DFT results

We ran r2SCAN on an In–Ga defect pair (In_{Ga}–Ga_{As}) in cubic GaAs and found that its energy of the lowest-lying structure found with net charge -2 and pair distance 4.7 Å, referenced to the closest pair is -0.16 eV.
When InSbS in C2/m is calculated with r2SCAN+rVV10, the calculated monolayer band gap is 2.15 eV and the calculated E_g (monolayer, with SOC) is 2.09 eV.
We ran HSE06 on a vacancy of O next to interstitial H in β-Ga2O3 in C2/m (remark: the atom fills the vacancy) and found that its complex binding energy (Fermi level at the conduction band minimum, positive means attraction) is 0.47 eV and its complex binding energy (neutral pair from neutral constituents, positive means attraction) is 0.47 eV.
When a F-on-Te substitution in ZnIn2TeSe3 in P1 (Δμ at the growth limit of lowest defect ΔH_f) is calculated with r2SCAN+rVV10 with HSE06 band edges, the defect formation energy E^f for a mid-gap Fermi level is 1.22 eV.
When the (0001) surface of WC-type MoN in P-6m2 (ending in half a plane of N over Mo) is calculated with r2SCAN, the half the trace of the surface stress tensor (tensile positive) is 1.6 N/m.
When a small electron polaron in K2Zr(BO3)2 in R-3m is calculated with r2SCAN, the polaron stabilization energy is 0.34 eV, the E_c − E_t is 1.29 eV and the lattice deformation energy is 0.95 eV.
When a F–B defect pair (F_{i}–B_{Si}) in 4H-SiC is calculated with HSE06 (remark: B_Si–F_i can rearrange into a lower defect), the total magnetic moment in charge state 0 is 0 Bohr magnetons and the total magnetic moment in charge state -2 is 0 Bohr magnetons.
When a native O interstitial in MgHgO2 in R-3m (host decomposition products as atomic reservoirs) is calculated with r2SCAN with HSE06 band edges, the defect formation energy E^f for a mid-gap Fermi level is 2.75 eV.